* amorphous SiO2 with 1.4 free OH per nm², reaction Si* + 4 Htfac(g) → Si vacancy holding 4 H + Si(tfac)4(g) (tfac = trifluoroacetylacetonate) at a top Si atom (originally bonded to 4 O), periodic surface cell, 1.45 nm² in area: HSE06-D3(BJ)//r2SCAN+rVV10 (remark: r2SCAN+rVV10 missed its lab check on which materials etch; a state may be metastable; another Si also takes a fifth neighbour, which the equation doesn't show; one patch of a glass that a learned potential made; the site is in a strained three-membered ring; the surface is metastable, as it has a lower form) overall reaction energy, normalized per atom removed -1.29 eV
* acetylacetonate (acac) adlayer on Pt(111), 1.29 nm² cell, acac: acetylacetonate: rev-vdW-DF2 Φ at 3.1 adsorbates per nm² 4.79 eV, layer-averaged Bader charge of the adsorbates at a surface density of 3.1 nm⁻² -0.27 e, Φ at 4.7 adsorbates per nm² 5.35 eV, layer-averaged Bader charge of the adsorbates at a surface density of 4.7 nm⁻² -0.32 e
* (CH3)2NNH2 adsorbed on Mo(110) precovered with 1.7 C6H6 per nm², 1.75 nm² cell: rev-vdW-DF2 (remark: this method missed its lab check on clean surfaces) adsorption energy (negative values indicate binding) -1.36 eV
* CoSi2 (Fm-3m, no. 225), Cr atom occupying a Si lattice site: PBEsol on r2SCAN geometries (remark: not checked against measurements) Cr impurity formation energy, referenced to bulk Cr and bulk Si 0.87 eV